Calculated properties

| Compound | System | Method | Remark | Highest occupied level of the slab's upper half (relative to vacuum) [eV] | Lowest unoccupied level of the slab's upper half (relative to vacuum) [eV] |
|---|---|---|---|---|---|
| fluorinated wurtzite-phase ZnO(0001) precovered with 5.6 F atoms/nm² in bridging positions, where 0.9 O atoms/nm² have each been exchanged for 2 more F atoms | cell area 1.08 nm² | r²SCAN+rVV10 | a rebuilt layer, which a real surface needn't reach; the polar slab has an unscreened field | -7.00 | -5.36 |
| initially clean amorphous HfO2 after adsorption of 0.8 HBr/nm² | cell area 1.20 nm² | HSE06//r²SCAN+rVV10 | one patch of a glass that a learned potential made | -7.51 | -2.42 |
| β-Si3N4(0001) surface with NH2 and NH densities of 6.0 and 6.0 per nm², after 4.0 HF per nm² were adsorbed | cell area 1.50 nm² | HSE06//r²SCAN+rVV10 | - | -5.62 | -0.69 |
| GaN(10-10) (initially clean) + 3.0 HF(ads) per nm² | cell area 0.99 nm² | r²SCAN+rVV10 | - | -7.08 | -4.15 |
| AlN(10-10), with one NH2 on each top Al and one H on each top N, after replacing 2.2 NH2 per nm² by Cl | cell area 0.93 nm² | r²SCAN+rVV10 | - | -5.94 | -1.50 |
| initially clean amorphous InGaZnO4 after adsorption of 0.9 HBr/nm² | cell area 1.16 nm² | r²SCAN+rVV10 | one patch of a glass that a learned potential made | -6.96 | -5.19 |
| rearranged form of fluorinated β-Ga2O3(010), with terminal F and bridging F, after replacing 4.4 O per nm² by 2 F each | cell area 1.37 nm² | HSE06//r²SCAN+rVV10 | a rebuilt layer, which a real surface needn't reach | -10.47 | -5.18 |
| amorphous Al2O3 with OH (rearranged, 3.6 HCl adsorbed per nm²) | cell area 1.11 nm² | HSE06//r²SCAN+rVV10 | a rebuilt layer, which a real surface needn't reach; one patch of a glass that a learned potential made | -8.69 | -2.47 |
| Si(111), with one Cl on each top Si atom, after replacing 7.8 Cl per nm² by F | 1.15 nm² cell | r²SCAN+rVV10 | this method missed its lab check on level shifts | -6.68 | -5.52 |
| hydroxylated bixbyite In2O3(111) (3.4 bridging OH nm⁻²) after exchange of 0.6 OH nm⁻² for Cl | cell area 1.78 nm² | HSE06//r²SCAN+rVV10 | - | -6.80 | -4.04 |
| hydroxylated MgO(111) surface (13.1 bridging OH per nm²) after adsorption of 1.1 HF per nm² | cell area 0.92 nm² | r²SCAN+rVV10 | a rebuilt layer, which a real surface needn't reach | -4.30 | -0.66 |
| clean InP(110) surface after uptake of 4.1 Cl atoms/nm² | cell area 1.47 nm² | HSE06//r²SCAN+rVV10 | a rebuilt layer, which a real surface needn't reach; r2SCAN+rVV10 missed its lab check on level shifts | -6.94 | -5.14 |
| Si0.5Ge0.5(100)-(2×1) with one H on each dimer atom, after exchanging 6.5 H per nm² for Br | cell area 1.23 nm² | r²SCAN+rVV10 | one random arrangement of the alloy; this method missed its lab check on level shifts | -5.97 | -4.71 |
| initially bare rutile TiO2(110), after replacing 0.9 O per nm² by 2 F each | 1.15 nm² cell | r²SCAN+rVV10 | a rebuilt layer, which a real surface needn't reach; sensitive to the slab's thickness | -8.21 | -5.51 |